First-principles data

Calculations on a dilute boron atom occupying a silicon lattice site in α-Pt₂Si with r²SCAN yield a dissolution energy at saturation of 0.44 eV and a solute-induced volume change of -7.3 Å³ per solute atom. With r²SCAN, we obtain for the (11-1) surface of PdSeO4 (C2/c) (ending in O (out of SeO2) over SeO (out of SeO2) and O, from the bulk band edges) an ionisation energy of 7.17 eV. Calculations on Ba2Cu2CrF12 (P-1) with r²SCAN yield an on-site magnetic moment m_Cu of 0.93 Bohr magnetons and an on-site magnetic moment m_Cr of -2.10 Bohr magnetons. With r²SCAN, we obtain for a CaZnO₂(010) slab (Pna2₁, No. 33) (outermost layer O, subsurface CaZn, O and CaZnO) a vertical relaxation of surface oxygen (negative towards the centre of the slab) of -0.08 Å.